monoclinic zirconium dioxide, pair made of a Ge dopant on a Zr site and an O self-interstitial, 0 charge state, on the oxygen site with 4 zirconium neighbors between 2.15 and 2.27 Å / DFT (r2SCAN) / Zr Bader charge (mean of 2 atoms, 3.1 Å from defect centre) 2.67 e / net atomic charge from Bader analysis for one O atom 3.6 Å from the center of the defect -1.32 e / net atomic charge from Bader analysis for one Zr atom 3.7 Å from the center of the defect 2.66 e / net atomic charge from Bader analysis for one O atom 3.7 Å from the center of the defect -1.37 e / net atomic charge from Bader analysis for one Zr atom 3.9 Å from the center of the defect 2.66 e / net atomic charge from Bader analysis for one Zr atom 4.0 Å from the center of the defect 2.67 e